Simulation summary

Within r²SCAN+D3(BJ), AgCuZn<sub>4</sub> (space group C2/m, No. 12) (-1.5% equibiaxial strain in (100)) is found to have a calculated band gap of 0.00 eV.

Within RPA@r²SCAN, TiRu<sub>3</sub> (space group Imm2, No. 44) is found to have a formation energy of -0.21 eV per atom.

Pd5P (space group Cmme) was studied in HSE06, where its calculated band gap equals 0.00 eV.

HfZr4Zn5 (space group P4/mmm) (+1.6% uniaxial strain along [100], other dimensions held) was studied in vdW-DF, where its density of states within about 0.2 eV of the Fermi level equals 0.312 states/eV per atom.

Within PBEsol, Nb<sub>2</sub>Co<sub>2</sub>In (space group P4/mbm, No. 127) (under uniaxial strain of -1.5% in the [100] direction) is found to have a volume of 14.8 Å³ per atom.

NaCaIrH<sub>6</sub> (space group P4<sub>2</sub>/mmc, No. 131) was studied in HSEsol, where its calculated band gap equals 4.50 eV.

Within SCAN, MgLaScO<sub>4</sub> (space group Aem2, No. 39) is found to have a calculated smallest direct gap of 4.045 eV.

NaAg3HfS4 (space group Imm2) was studied in LDA (remark: doubtful: it includes the strain energy of another functional's geometry), where its energy relative to the P-43m order equals 67.40 meV/atom.

Within WC, Ti<sub>3</sub>Sn (space group Pm-3m, No. 221) (+0.8% equibiaxial strain in (001)) is found to have a mean Fermi velocity of 1.815 10⁵ m/s.

Within PBEsol, PdNiIn<sub>2</sub>Bi (space group P3m1, No. 156) (+0.75% equibiaxial strain in (10-10)) is found to have a density of states within about 0.2 eV of the Fermi level of 0.506 states/eV per atom and a mean in-plane stress, positive in tension of 0.553 GPa.

Within HSE06+D3, LaFCl<sub>2</sub> (space group R3m, No. 160) (remark: doubtful: two programs disagree under rev-vdW-DF2) is found to have a calculated smallest direct gap of 6.197 eV.

SnAg3Au3In5 (space group P3m1) was studied in r2SCAN, where its density equals 9.793 g/cm³, its mean distance to the nearest neighbour equals 2.895 Å and its mean distance from the Sn site to its 15 nearest neighbours equals 3.301 Å.